Simulation summary

When near-interfacial Ga_i defect in an a-Al₂O₃/a-InGaZn₄O₇ stack (4.7 Å into the amorphous Al2O3 from interface 1, bonded to 5 O at charge +3, bonded to 1 Al + 2 O at charge +1) is calculated with HSE06 (remark: one site in one model; one charge is only metastable; not converged with the cell's size; this method missed its lab check; includes rebonding), the energy of the vertical +2 → +3 charge transition level measured from the valence band edge of amorphous InGaZn₄O₇ is 0.28 eV, the E_rel (q: +2 → +3, after the vertical transition) is 3.29 eV and the configuration coordinate displacement ΔQ for the +3/+2 transition is 21.5 amu^½ Å.

We ran r2SCAN on Sb on N's site in wurtzite AlN (P63mc) (net spin 2 μB at charge +2 and 1 μB at charge +1) (remark: the spin is unsure; such values missed their lab check) and found that its luminescence band width at 0 K for capture of an electron by the defect with charge +2 is 0.49 eV.

We ran HISS on the complex formed by substitutional Se and an interstitial Cl atom in Si (total spin moment of 0 μB in the +1 charge state and 1 μB in the 0 charge state) (remark: it has rearranged away from the named sites; depends on the cell's size) and found that its configuration coordinate displacement ΔQ for the +1/0 transition is 0.42 amu^½ Å and its maximum atomic displacement between charge states +1 and 0 is 0.03 Å.

When an H on metal at interstitial H (charge -1) in amorphous In-Ga-Zn oxide (In:Ga:Zn = 2:1:3) is calculated with r2SCAN (remark: such values missed their lab check, which had only other elements; a learned potential made the glass; some sites aren't minima in HSE06; some sites include a lasting rearrangement of the glass; most sites probably have a lower form), the magnitude of the ²H NQCC C_Q, 28-site average is 0.062 MHz, the unsigned quadrupolar coupling C_Q of the ²H nucleus, lowest value among 28 sites is 0.026 MHz, the ²H quadrupole coupling e²qQ/h (C_Q), largest magnitude among 28 sites is 0.094 MHz, the spread (1 s.d.) in the absolute value of the nuclear quadrupole coupling constant C_Q of ²H among 28 sites is 0.017 MHz, the average of abs(C_Q) for hydrogen-2 over the 3 sites where it is bound to 1 Ga and 1 Zn is 0.069 MHz and the mean magnitude of the nuclear quadrupole coupling constant C_Q of ²H over the 4 sites bonded to 1 In is 0.050 MHz.

When InSb (F-43m) with Ge on 1.56% of the Sb sites (2.3×10²⁰ cm⁻³) (periodic array of neutral dopants, at the undoped r2SCAN+rVV10 lattice, no spin-orbit coupling) is calculated with TASK on r2SCAN geometries (remark: not checked against measurements), the theoretical host Eg without dopants is 0.421 eV.

When the band of the bend of OH bonded to Si (the higher in wavenumber of 2 such; one mode per cell) at the reacting site before the step O-Ru(EtCp)* + N2H4 → O-Ru(NHNH2)* + EtCpH (earlier: Ru(EtCp)(dmpd) binds at O-H and loses dmpd as Hdmpd; dmpd = 2,4-dimethylpentadienyl) on α-cristobalite SiO2(101) with 4.9 single silanols per nm² (1.6 nm² cell) is calculated with PBEsol (remark: such values missed their lab check in r2SCAN+rVV10; another conformer than in r2SCAN+rVV10), the harmonic wavenumber is 1050 cm-1.

When the third intermediate in breaking the Mo-O bond of the MoO₃ model cluster MoO₂(OH)-OMoO₂OH with HF₂⁻ ions in water (2 further explicit waters, etchant at 1 mol/L, a path on which the metal first binds the new group; at this point: with the bond whole and a new group other than water on the metal) is calculated with ωB97M-V/SMD//B3LYP-D4, the Wiberg bond index of the Mo–O bond to the leaving group is 0.20, the IAO net charge q(Mo) of the central atom is 1.97 e and the partial charge on the leaving oxygen from intrinsic atomic orbital analysis is -0.85 e.

We ran rev-vdW-DF2 on an ordered monolayer of the amine C10H6F17N (R-NH2 → RNH2*, R = 1H,1H,2H,2H-perfluorodecyl) on bare Ni(111) (3.21 molecules per nm², 1 per cell) (remark: not checked against measurements) and found that its ΔE_rxn per molecule (vs uncoated surface + gas, negative if favourable) is -1.66 eV, its ΔE_rxn per unit area (vs uncoated surface + gas, negative if exothermic) is -5.3 eV/nm² and its φ (uncoated substrate) is 5.38 eV.

When substitutional Ti on the Ga site in GaAs (charge -1, spin 1, about Td symmetry, nucleus: Ga with 4 As at 2.42 to 2.47 Å, 4.03 Å from the atom with the most spin, mean of 12 alike) is calculated with HSE06 (remark: the isotropic part lacks core polarization), the principal value of A(⁶⁹Ga) closest to zero is 50.1 MHz, the middle principal value of A(⁶⁹Ga) by magnitude is 50.1 MHz and the gallium-69 hyperfine parameter along the principal axis of strongest coupling is 53.5 MHz.

We ran r2SCAN+rVV10 on rutile TiO₂ codoped with 1 Bi_Ti and 1 F_O per 16 f.u. (lowest-energy configuration found, zero stress, Fmm2, ideal rutile axes a ≤ b) (remark: not checked against measurements; the rutile cell can't hold a distortion that may lower it) and found that its lattice parameter a is 4.633 Å, its length of lattice vector b is 4.633 Å, its c-axis lattice constant is 3.005 Å, its cell volume per formula unit is 32.25 Å3 and its maximum deviation from 90° of the angles between lattice vectors is 1.3 deg.

When the complex formed by substitutional Mg on the Al site and substitutional N on the O site in alpha-Al₂O₃ (charge +3, spin 1/2, about C1 symmetry, nucleus: Al with 5 O at 1.73 to 1.92 Å, 2.34 Å from the atom with the most spin) is calculated with DD-PBE0 on HSE06 geometries (remark: the isotropic part lacks core polarization), the isotropic component of the aluminum-27 hyperfine interaction is -4.30 MHz and the ²⁷Al anisotropic hyperfine constant b (A∥ = a + 2b) is 1.08 MHz.

We ran RPBE//r2SCAN+rVV10 on the etch step *Ga + *NH + HF(g) + NH3(g) → *Ga-F + *NH-H + NH3(g) (HF splitting its H-F bond over Ga and NH, with NH3 as the proton's relay) on GaN(10-10), with one NH2 on each top Ga and one H on each top N (0.99 nm² cell) (remark: not checked against measurements; a barrierless path may exist; a higher saddle may lie on the way; other bonds change too; the saddle covers only a later part of the step) and found that its energy barrier measured from an intermediate state is 0.68 eV, its transition-state energy minus the sum of the isolated reactant energies is 0.22 eV and its effective activation energy Ea,eff (largest rise from any state to any subsequent state, desorption included) is 1.01 eV.

When an O vacancy with added 2 H near the interface of Al-doped HfO2/SiO2 on Si(001) (0.5 Å into the amorphous SiO2 from interface 2, the first interface of SiO2 with HfO2) is calculated with HSE06 (remark: one site in one model; includes a wider rearrangement of the stack; the passivant doesn't stay bonded at the defect; not checked against measurements), the energy required to remove 2 H as free atoms, with the charge staying at +2 is 4.67 eV.

When an In atom (bonded to 5 O at 2.11 to 2.24 Å) in indium gallium oxide (amorphous, 2 In per 1 Ga) (pristine structure from quench run 3) is calculated with r2SCAN (remark: such values missed their lab check, which had only other elements; a learned potential made the glass), the indium-115 quadrupolar coupling C_Q is 131 MHz and the asymmetry parameter η of the electric field gradient tensor is 0.66.

We ran harmonic transition-state theory on RPBE//rev-vdW-DF2 on the reaction SiF₄* → SiF₃* + F* on Si-terminated PtSi(011) (axes b < a < c) precovered with 10.1 Si per nm² (1.58 nm² of surface per periodic cell) (remark: the reactant is unbound in this method, so this means little) and found that its log10 kf(200 °C) in s⁻¹ is 0.6, its log10 kf(300 °C) in s⁻¹ is 2.5 and its log10 kf(400 °C) in s⁻¹ is 3.9.

When the reaction Si-H + H2 → Si-H + H2 of one molecule with one Si-H bond in amorphous hydrogenated silicon carbonitride (a-SiCN:H) containing 21 at.% hydrogen (Si₄₆N₃₂C₂₆H₂₈ model) (at one 1.49 Å bond picked as typical, with the attacked Si bonded to 1 H, 2 N and 1 C, and the leaving H to 1 Si, before the molecule comes) is calculated with r2SCAN+rVV10 (remark: the glass is a bond-switching model), the attacked-Si Bader charge is 2.90 e and the AIM charge on the departing hydrogen atom is -0.67 e.

We ran B3LYP-D4/C-PCM with no outer waters on [Sb(H₃SiO₄)(OH)₂](aq) (trigonal pyramidal, singlet, ligand bound by 1 O, protonated at O ×3; ligand, in any protonation state: silicate) and found that its length of the antimony–oxygen bond to the ligand is 2.020 Å and its Sb–O(hydroxide) bond distance is 2.024 Å.

We ran TASK on a single Si vacancy in the near-interface region of SiO₂ on (111)-oriented Si (7.8 Å into the Si from interface 2, at a site bonded to 4 Si) (remark: one site in one model; a nearby site is lower; a lower state of another sort isn't counted; the same calculation in HSE06 missed its lab check) and found that its (0/-1) charge transition level above the Si VBM is 0.67 eV and its (-1/-2) charge transition level above the Si VBM is 0.80 eV.

We ran HSE06 on Sr on Mo's site in 2H-MoSe2 (P63/mmc) (with the pure elements as reservoirs) (remark: a hybrid suits this metal reservoir poorly; not checked against measurements) and found that its formation energy at the VBM for charge state 0 is 3.56 eV and its formation energy at the VBM for charge state -2 is 4.63 eV.

We ran LDA on lutetium-doped GaN, hexagonal BN-like polymorph with planarity enforced, 33.3% cation-site doping (epitaxially strained to the (0001) plane of the wurtzite phase at -2% biaxial strain, single Ga₃₂Lu₁₆N₄₈ SQS) (remark: not checked against measurements) and found that its lattice parameter a is 3.260 Å and its c-axis lattice parameter is 5.373 Å.

We ran RPBE on S solute at the Σ7(0001) twist GB in hcp Ru (number of solute atoms per unit GB area = 0.75 nm⁻²) (remark: the same calculation in r2SCAN missed its lab check) and found that its ΔE_seg of the lowest-energy segregation site vs. the most stable bulk Ru site (negative = favourable) is -1.36 eV.

When substitutional Mn in Ge (at the measured lattice, charge -1, spin 2, about Cs symmetry, nucleus: Ge with 3 Ge at 2.43 to 2.44 Å and 1 Mn at 2.46 Å, 2.46 Å from the atom with the most spin) is calculated with HSE06 (remark: the isotropic part lacks core polarization), the isotropic ⁷³Ge hyperfine constant is 3.23 MHz and the uniaxial part (A∥ − A_iso)/2 of the Ge-73 hyperfine tensor is 0.36 MHz.

We ran r2SCAN+rVV10 on the reaction Nb-O + HF → Nb-F + H-O of one molecule with one Nb-O bond in Nb₂O₅ (amorphous) (one representative site, d(Nb–O) = 1.83 Å, ∠Nb–O–Nb = 136°, attacked Nb bound to 5 O, leaving O to 2 Nb) (remark: a learned potential made the glass; other bonds change too; the attacked bond doesn't fully break; a higher saddle may lie on the way) and found that its zero-point correction to ETS, with the free gas and the empty glass as reference is -0.04 eV.

We ran r2SCAN on HSE06 geometries on the complex formed by substitutional N on the O site and substitutional Zn on the In site in bixbyite In₂O₃ (charge +2, spin 1, on the In site with 6 O at a mean 2.19 Å, about C1 symmetry, nucleus: In with 5 O at 2.09 to 2.19 Å, 3.4 Å from the atom with the most spin) (remark: the isotropic part lacks core polarization) and found that its A_iso(¹¹⁵In) is 5.21 MHz and its b(¹¹⁵In) (A∥ = a + 2b) is 2.83 MHz.

We ran HSE06 on r2SCAN+rVV10 geometries on charge-compensated Y/Gd co-doped polar orthorhombic ZrO₂ (Pca2_1) with Y on 3.12% and Gd on 3.12% of cation sites and vacancies on 1.56% of O sites (no applied stress, one quasirandom Zr₃₀YGdO₆₃ supercell, lowest-energy route found for polarity inversion of 32 f.u., path unconstrained) (remark: 4f levels left out) and found that its theoretical Eg (at the transition state) is 5.10 eV.

We ran harmonic transition-state theory on rev-vdW-DF2 on the reaction Al(CH3)2Cl* → Al(CH3)2* + Cl* on Al-terminated γ-TiAl(110) precovered with 4.4 N(CH3)2 per nm² (1.37 nm² of surface per periodic cell) (remark: this method missed its lab check on clean surfaces' barriers; the saddle has no imaginary mode on a rigid slab; the layer rearranges into a higher form than its reference, and a lower one may exist; may be too fast, as any rise to the separated fragments isn't counted) and found that its log10 kf(200 °C) in s⁻¹ is 0.5, its log10 kf(300 °C) in s⁻¹ is 2.1, its log10 kf(400 °C) in s⁻¹ is 3.2 and its log10(sr) at 300 °C, with sr the reactive sticking coefficient without blocking by the layer is -10.8.

When the reaction MoH2Cp2* → MoH2(cyclo[CCHCHCHCH])(Cp)* + H* on Mo(321) precovered with 10.8 NH per nm² (1.67 nm² of surface per periodic cell) is calculated with harmonic transition-state theory on rev-vdW-DF2 (remark: this method missed its lab check on clean surfaces' barriers; may be too fast, as any rise to the separated fragments isn't counted), the log10(sr) at 300 °C, with sr the reactive sticking coefficient without blocking by the layer is -7.1.

We ran ωB97X-D3(BJ) on the gas-phase protolysis Ti(N(CH3)2)4 + (CH3)2NNH2 → Ti(CH3N(CH3)NH)(N(CH3)2)3 + HN(CH3)2 and found that its entropy of activation at 298 K and 1 bar (singlet pathway, from separated reactants) is -226.3 J/(mol K) and its change in zero-point energy on going from the free reactants to the singlet transition state is 0.8 kJ/mol.

When the complex formed by substitutional Sc on the Si site and substitutional vanadium on the Si site in 4H-SiC (P6₃mc) (4H polytype, charge -1, spin 1/2, on the quasi-cubic site of Si and the quasi-cubic site of Si, about C1 symmetry, nucleus: Sc with 4 C at 2.10 to 2.14 Å, part of the defect, 3.09 Å from the atom with the most spin) is calculated with PBEsol on HSE06 geometries (remark: transition-metal guests' couplings missed their lab check), the ⁴⁵Sc isotropic hfc constant is -10.3 MHz and the ⁴⁵Sc dipolar hyperfine coupling constant T (A∥ = a_iso + 2T) is -1.64 MHz.

We ran LAK on r2SCAN geometries on an O atom (of a hydroxyl; neighbours Zn at 2.04 Å (which has 4 O), Zn at 2.13 Å (4 O), Zn at 2.17 Å (5 O); H at 0.975 Å; 0.97 Å from the defect) at interstitial H (charge +1; as a hydroxyl; nearest metals Zn at 2.4 Å, Zn at 2.4 Å, Zn at 2.5 Å, Zn at 2.8 Å and Zn at 2.8 Å) in amorphous In-Zn oxide (In:Zn = 1:5) (remark: such values missed their lab check; a learned potential made the glass) and found that its ¹⁷O C_Q is -6.10 MHz and its asymmetry parameter η of the electric field gradient tensor is 0.33.

We ran r2SCAN on a Zn atom (bonded to 4 O; 3.81 Å from the defect) at an O vacancy holding one H (charge -1; as H on metal; the missing O was bonded to 4 Zn; nearest metals Zn at 1.8 Å, Zn at 1.8 Å, Zn at 2.0 Å, Zn at 2.2 Å and Ga at 3.1 Å) in amorphous Ga-Zn oxide (Ga:Zn = 1:2) (remark: not checked against measurements; a learned potential made the glass; it may ionize in a larger cell; metals trap two of the electrons, and in HSE06 such forms are almost never as stable as charge +1; without the cell's charged background, about 0.2 eV higher per unit of positive charge; with the core hole its sign may differ) and found that its initial-state Zn 1s core-level shift (CLS) from the mean Zn binding energy in the defect-free film is -0.37 eV and its initial-state chemical shift of the Zn 1s XPS binding energy from the same atom's defect-free value is -0.05 eV.

We ran PBEsol on the band of the O-H stretch of weakly hydrogen-bonded OH bonded to three La (the lower in wavenumber of 2 such; one mode per cell) at the reacting site before the step O-H* + HfCl4 → O-HfCl3* + HCl on hydroxyl-terminated hexagonal La₂O₃(0001) with a surface OH density of 10.0 nm⁻² (cell covering 1.2 square nanometres) (remark: one of several forms of this termination) and found that its average length of the stretching bonds is 0.983 Å.